When Mg2CoZn3 in R-3m is calculated with PBEsol+DMFT, the largest lasting magnetic moment of any d shell in the paramagnetic regime is 0.212 μ_B and the largest instantaneous d-shell magnetic moment is 1.332 μ_B.
When Mn substituting for Ni (site 3 of 4) in Ni4In3Bi3 in Pm (12.5% Mn) is calculated with PBEsol+DMFT, the largest lasting magnetic moment of any d shell in the paramagnetic regime is 3.513 μ_B and the largest instantaneous d-shell magnetic moment is 3.651 μ_B.
We ran PBEsol+DMFT on an ultrathin sheet of V2Se3 in C2/m (1 monolayer) and found that its largest lasting magnetic moment of any d shell in the paramagnetic regime is 0.317 μ_B and its largest instantaneous d-shell magnetic moment is 1.874 μ_B.
We ran PBEsol+DMFT on Cu substituting for Mn (Cu_Mn) in MnAl in Pm-3m (1/16 substitution) and found that its largest lasting magnetic moment of any d shell in the paramagnetic regime is 2.687 μ_B and its largest instantaneous d-shell magnetic moment is 3.031 μ_B.
We ran PBEsol+DMFT on Mn2Al in Fmmm and found that its largest lasting magnetic moment of any d shell in the paramagnetic regime is 0.356 μ_B, its largest instantaneous d-shell magnetic moment is 2.005 μ_B and its effective mass enhancement is 1.472.
When Fe substituting for Al (Fe_Al) in gamma-TiAl in P4/mmm (6.25% Fe-doped) is calculated with PBEsol+DMFT, the largest lasting magnetic moment of any d shell in the paramagnetic regime is 0.535 μ_B and the largest instantaneous d-shell magnetic moment is 1.899 μ_B.
We ran PBEsol+DMFT on a neutral Al-on-Co antisite defect (Al_Co) in IrCo2Al3 in P4/mmm (24 atoms/cell) and found that its largest lasting magnetic moment of any d shell in the paramagnetic regime is 0.248 μ_B and its largest instantaneous d-shell magnetic moment is 1.347 μ_B.
When a TiNbWAl(1 1 0) slab in P4mm (t_film = 11.5 Å) is calculated with PBEsol+DMFT, the largest lasting magnetic moment of any d shell in the paramagnetic regime is 0.171 μ_B, the largest instantaneous d-shell magnetic moment is 1.771 μ_B and the effective mass enhancement is 1.099.
When CoNi4Cu5 in C2/m is calculated with PBEsol+DMFT, the largest lasting magnetic moment of any d shell in the paramagnetic regime is 1.282 μ_B, the largest instantaneous d-shell magnetic moment is 1.709 μ_B and the effective mass enhancement is 2.994.
When Zn substituting for Ni (Zn_Ni) (next to 4 B, 4 Fe and 7 Ni) in FeNi3B2 in C2 (16.7% Zn-doped) is calculated with PBEsol+DMFT, the largest lasting magnetic moment of any d shell in the paramagnetic regime is 1.145 μ_B and the largest instantaneous d-shell magnetic moment is 1.995 μ_B.
When Mo substituting for W (Mo_W) in WTi2SiC4 in P3m1 (1/4 substitution) is calculated with PBEsol+DMFT, the largest lasting magnetic moment of any d shell in the paramagnetic regime is 0.331 μ_B and the largest instantaneous d-shell magnetic moment is 1.774 μ_B.
When Mn2Zn5Ga in Pbam is calculated with PBEsol+DMFT, the largest lasting magnetic moment of any d shell in the paramagnetic regime is 2.502 μ_B and the largest instantaneous d-shell magnetic moment is 2.892 μ_B.
We ran PBEsol+DMFT on SrCaNb2O6 in I-42m and found that its largest lasting magnetic moment of any d shell in the paramagnetic regime is 0.201 μ_B, its largest instantaneous d-shell magnetic moment is 1.496 μ_B and its effective mass enhancement is 1.249.
We ran PBEsol+DMFT on RbMo3S3 in P63/m and found that its largest lasting magnetic moment of any d shell in the paramagnetic regime is 0.018 μ_B and its largest instantaneous d-shell magnetic moment is 1.704 μ_B.
We ran PBEsol+DMFT on Fe substituting for S (Fe_S) (site 4 of 8) in AsS2 in P21 (1/16 substitution) and found that its largest lasting magnetic moment of any d shell in the paramagnetic regime is 2.210 μ_B and its largest instantaneous d-shell magnetic moment is 2.476 μ_B.
When a μ-W6Fe7(10-11) slab (t_film = 4.0 Å) is calculated with PBEsol+DMFT, the largest lasting magnetic moment of any d shell in the paramagnetic regime is 1.826 μ_B, the largest instantaneous d-shell magnetic moment is 2.376 μ_B and the effective mass enhancement is 2.628.
When a neutral Cu-on-Ga antisite in MnCu2Ga in P4/mmm (32-atom cell) is calculated with PBEsol+DMFT, the largest lasting magnetic moment of any d shell in the paramagnetic regime is 3.214 μ_B and the largest instantaneous d-shell magnetic moment is 3.414 μ_B.
We ran PBEsol+DMFT on a neutral Se vacancy (site 3 of 3) in CoCr2SSe3 in P1 (28-atom cell) and found that its largest lasting magnetic moment of any d shell in the paramagnetic regime is 3.550 μ_B and its largest instantaneous d-shell magnetic moment is 3.748 μ_B.
When ordered Li2MnBr3.5Cl0.5 in Imm2 (pair in the middle configuration) is calculated with PBEsol+DMFT, the largest lasting magnetic moment of any d shell in the paramagnetic regime is 4.872 μ_B and the largest instantaneous d-shell magnetic moment is 4.885 μ_B.
When a neutral vanadium vacancy (Vac_V) in VTe2H in R3m (28 atoms/cell) is calculated with PBEsol+DMFT, the largest lasting magnetic moment of any d shell in the paramagnetic regime is 0.234 μ_B and the largest instantaneous d-shell magnetic moment is 1.863 μ_B.
When Al substituting for In (Al_In) in antiperovskite Ni3InN (1/8 substitution) is calculated with PBEsol+DMFT, the largest lasting magnetic moment of any d shell in the paramagnetic regime is 0.050 μ_B and the largest instantaneous d-shell magnetic moment is 1.020 μ_B.
We ran PBEsol+DMFT on an InNiSb(1 1 0) slab in F-43m (t_film = 8.7 Å) and found that its largest lasting magnetic moment of any d shell in the paramagnetic regime is 0.062 μ_B, its largest instantaneous d-shell magnetic moment is 0.952 μ_B and its effective mass enhancement is 1.183.
We ran PBEsol+DMFT on a CoPt8(1 0 0) slab in I4/mmm (t_film = 16.5 Å) and found that its largest lasting magnetic moment of any d shell in the paramagnetic regime is 1.783 μ_B and its largest instantaneous d-shell magnetic moment is 1.996 μ_B.
We ran PBEsol+DMFT on a neutral Ti vacancy (V_Ti) in Ti2MnFe in Fm-3m (32 atoms/cell) and found that its largest lasting magnetic moment of any d shell in the paramagnetic regime is 2.253 μ_B and its largest instantaneous d-shell magnetic moment is 2.810 μ_B.